Computed values

[r2SCAN meta-GGA] low-density a-InGaZnO₄ model with ρ = 5.53 g·cm⁻³, In atom (neighbours O at 2.06, 2.06, 2.09, 2.18 and 2.23 Å; nearest metal Zn at 2.89 Å; 3.54 Å from the defect) at an O vacancy holding one H (charge 0; as H on metal; the missing O was bonded to 1 In and 2 Ga; nearest metals Ga at 1.6 Å, In at 2.1 Å, Ga at 2.4 Å, In at 3.5 Å and Zn at 3.5 Å) (remark: not checked against measurements; a learned potential made the glass; this method's Ga and In couplings were 30 to 70% too small in two measured radicals; the isotropic part lacks core polarization; this form is never the stable one in HSE06): ¹¹⁵In Fermi contact hyperfine coupling = 37.4 MHz, ¹¹⁵In hyperfine interaction along the principal axis of weakest coupling = 31.3 MHz, middle eigenvalue of the In-115 hyperfine matrix (ordered by magnitude) = 31.9 MHz, largest-magnitude principal value of the ¹¹⁵In hyperfine tensor = 49.0 MHz